Simulation summary

We ran PET-OMat-S (machine-learned potential) on Mg2Cd2Hg4TeSe7 in I4mm (remark: doubtful: the cell and its end members may not have kept one structure) and found that its energy of mixing from MgCdHg2Te4 and MgCdHg2Se4 in the P4mm structure is 24.13 meV/atom.